1. MgZnGa(11-20) slab [#187], 8.7 Å thick film: DFT-HSE06 (remark: doubtful) near-Fermi-level density of states (DOS, window half-width ≈ 0.2 eV) 0.390 states/eV per atom
2. Ag2In3Bi [Fmm2]: DFT-r2SCAN E_f 0.02 eV per atom
3. Hf5Te6Se2 [#12]: DFT-PBEsol E_f -0.92 eV per atom
4. Cu4Si [I4/m]: PET-OMat-S (machine-learned potential) lowest Γ-point phonon frequency excluding acoustic modes (imaginary reported as negative) 116.0 cm^-1
5. Nb2RuSi2 [#12], point defect Si_Nb^×, pure-element reservoirs, 30-atom supercell: DFT-PBEsol formation enthalpy 1.77 eV
6. Te [#221], point defect Se_Te, sublattice concentration 1/64: DFT (LDA) (remark: doubtful: it includes the strain energy of another functional's geometry) substitution energy 0.19 eV
7. Ba2Ca2SbBiS [#107]: TASK electron effective mass m* 0.31 m_e
8. Pd4SiP(110) slab [#141], 6.0 Å thick film: DFT-PBEsol electron work function 4.68 eV
9. Sr3As2(010) slab [#71], 8.9 Å thick film: DFT-HSE06 average nearest-neighbor distance 3.047 Å, vertical distance between the film's topmost and bottommost nuclei 6.524 Å, shortest interatomic distance 2.962 Å
10. Ca3Pt2In3 [P31m], Ir substituting for Pt, 1 in 6: DFT-HSE06 substitution energy 1.41 eV
11. ZrPd2Cu(100) slab [#59], 9.1 Å thick film: r2SCAN+rVV10 surface energy γ 1.97 J m-2
12. Ta2Mo4BC3 [#38]: rSCAN (remark: doubtful: it includes the strain energy of another functional's geometry) formation energy referenced to the P4/mbm phases of TaMo2B2 and TaMo2C2 27.43 meV atom⁻¹